First-principles data

Compound  Space group  System  Method  Remark  Formation energy [eV]
zinc-blende AlAs  -  neutral point defect Asᵢ, 32-atom cell, Al-rich growth conditions  DFT (PBEsol)  -  4.1
Hf₃S₃Se₇Ta₂  P3m1, #156  neutral point defect V_S (site 1 of 3), 45-atom host supercell, chemical potentials taken from the elemental phases  MACE-MPA-0 (machine-learned potential)  doubtful: it includes the strain energy of another functional's geometry  2.7
CrF₆LiSr  P312, #149  neutral point defect Srᵢ, 27-atom host supercell, chemical potentials taken from the elemental phases  DFT (PBEsol)  -  -0.3
Li₉NS₃  Pm3̄m, #221  neutral point defect Heᵢ, 52-atom host supercell, chemical potentials taken from the elemental phases  MACE-MPA-0 (machine-learned potential)  -  0.0
ordered PtS₀.₅Se₁.₅  -  neutral point defect S_Pt (next to 1 S and 5 Se) in a sheet, 24-atom host supercell, chemical potentials taken from the elemental phases  MS2  doubtful: it includes the strain energy of another functional's geometry  2.6
Ba2MgSbO6  Fm-3m  neutral N interstitial, 30-atom cell, from the pure elements  MACE-MPA-0 (machine-learned potential)  -  1.1
La₂P₄PtRh₃  C222, #21  neutral point defect Pt_Rh (4-fold site), 30-atom host supercell, chemical potentials taken from the elemental phases  r2SCAN+SOC  doubtful: it includes the strain energy of another functional's geometry  0.1
GeNbSc  I4/mmm, #139  neutral point defect V_Ge, 30-atom host supercell, chemical potentials taken from the elemental phases  DFT (r2SCAN)  -  3.5
HfO₄Sn  P4̄2₁m, #113  neutral point defect V_O (next to 1 Hf and 2 Sn), 24-atom host supercell, chemical potentials taken from the elemental phases  DFT (r2SCAN)  -  4.8
AlMgNY₂  P4/mmm, #123  neutral point defect Mg_Al, 40-atom host supercell, chemical potentials taken from the elemental phases  hybrid DFT (HSE06)  doubtful: it includes the strain energy of another functional's geometry  1.3
Ni₈PdPt₆  C2/m, #12  neutral point defect V_Pt (site 2 of 2), 30-atom host supercell, chemical potentials taken from the elemental phases  DFT (PBEsol)  -  1.6
Ag₂SbSc  P4/mmm, #123  neutral point defect Sb_Sc, 32-atom host supercell, chemical potentials taken from the elemental phases  rev-vdW-DF2  doubtful: it includes the strain energy of another functional's geometry  3.5